{"compound": "Nb2MoWSe8", "system": "sheet", "method": "rev-vdW-DF2", "remark": "doubtful: the cells may differ in a second way, such as a distortion that only some of them made, so their differences needn't come from the stated change", "alloy formation energy referenced to the corresponding NbWSe₄ and NbMoSe₄ sheets [meV/atom]": -2.028}